Formula  Symmetry  System  Theory  Remark  Surface energy per unit area [J/m²]  experimental value
beta-Ga2O3  C2/m  (100) surface, 17.9 Å film  optB88-vdW  doubtful: it includes the strain energy of another functional's geometry  0.75  -
(100)-oriented MnP-type nickel monosilicide surface  -  7.6 Å slab  DFT (PBE)  -  2.13  -
(11-20)-oriented cadmium germanium nitride surface  P3m1, trigonal  9.8 Å slab  PET-OMAD-S (machine-learned potential)  -  0.61  -
CrB4  Immm  (110) surface, 4.9 Å film  DFT (PBE)  doubtful: it includes the strain energy of another functional's geometry  2.41  -
(001)-oriented Li4RhH4 surface  I4/m, tetragonal  4.1 Å slab  r2SCAN meta-GGA  doubtful: it includes the strain energy of another functional's geometry  0.66  -
(010)-oriented Rb2Cs2Se3S3 surface  Cm, monoclinic  15.9 Å slab  DFT (PBE)  -  0.17  -
(100)-oriented ordered In0.5Al0.5N surface  Pna21, orthorhombic  14.4 Å slab  PBE+D3(BJ)  doubtful: it includes the strain energy of another functional's geometry  1.93  -
(001)-oriented TaNb2CN2 surface  Immm, orthorhombic  4.7 Å slab  DFT (PBE)  -  1.75  -
(001)-oriented B20 cobalt monosilicide surface  P213, cubic  8.8 Å slab  SevenNet-l3i5 (machine-learned potential)  -  1.56  -
(111)-oriented L12 scandium trialuminide surface  Pm-3m, cubic  14.1 Å slab  DFT-LDA  doubtful: it includes the strain energy of another functional's geometry  1.44  -
WC-type MoN  P-6m2  (11-20) surface, 5.7 Å film  DFT (PBEsol)  -  2.23  -
(001)-oriented rock-salt sodium bromide surface  Fm-3m, cubic  11.8 Å slab  PET-MAD-S 1.6+D3(BJ) (machine-learned potential)  -  0.27  surface energy 0.178 J/m² ((001) face, extrapolated to 0 K, cleavage or contact angle)
(11-20)-oriented TiNiSi4 surface  R-3m, rhombohedral  3.6 Å slab  DFT (PBE)  doubtful: it includes the strain energy of another functional's geometry  1.41  -
(001)-oriented rock-salt zinc monoxide surface  Fm-3m, cubic  4.3 Å slab  DFT (PBEsol)  -  0.74  -
InGaAlP3  Imm2  (010) surface, 6.0 Å film  DFT (PBEsol)  doubtful: it includes the strain energy of another functional's geometry  0.89  -
Ta3N5  Cmcm  (001) surface, 10.2 Å film  RPBE  doubtful: it includes the strain energy of another functional's geometry  1.46  -
(111)-oriented GdPt3 surface  Pm-3m, cubic  4.7 Å slab  DFT (PBE)  doubtful: it includes the strain energy of another functional's geometry  1.28  -
orthorhombic CaCl2  Pnnm  (001) surface, 4.1 Å film  DFT (PBEsol)  -  0.28  -
GaAl4P5  Imm2  (100) surface, 5.8 Å film  DFT-LDA  doubtful: it includes the strain energy of another functional's geometry  1.16  -
(100)-oriented RuCoNiCu surface  I-4m2, tetragonal  3.6 Å slab  DFT (PBEsol)  -  2.41  -
(010)-oriented WMo2 surface  Fmmm, orthorhombic  11.1 Å slab  SevenNet-l3i5 (machine-learned potential)  -  2.80  -
(010)-oriented Ti2CrN3 surface  Immm, orthorhombic  8.4 Å slab  PET-OMat-S (machine-learned potential)  -  0.85  -
Ru3Co4  C2/m  (100) surface, 4.1 Å film  DFT (PBE)  doubtful: it includes the strain energy of another functional's geometry  2.67  -
(010)-oriented TiVSi4 surface  Amm2, orthorhombic  3.5 Å slab  DFT (PBE)  doubtful: it includes the strain energy of another functional's geometry  2.05  -
(010)-oriented ordered Sb2Se0.5Te2.5 surface  Cm, monoclinic  6.3 Å slab  DFT (PBEsol)  -  0.42  -
(110)-oriented Ag2Cu2Al surface  I4mm, tetragonal  4.2 Å slab  PET-OMAD-S (machine-learned potential)  -  1.23  -
PdNiSi2  Pmn21  (010) surface, 10.7 Å film  DFT (PBEsol)  -  1.92  -
ZrAlC2  P4/mmm  (110) surface, 9.1 Å film  DFT-LDA  -  1.38  -
(001)-oriented rock-salt nickelous oxide surface  -  6.1 Å slab  rigid-ion Morse (force field)  not the ground state  1.11  -
TiSiO4  Cmmm  (010) surface, 9.5 Å film  SevenNet-0 (machine-learned potential)  -  0.97  -
Ge3C  P3m1  (11-20) surface, 7.2 Å film  PET-MAD-S 1.6 (machine-learned potential)  -  0.72  -
rock-salt ZrN  Fm-3m  (001) surface, 11.4 Å film  WC  doubtful: it includes the strain energy of another functional's geometry  1.64  -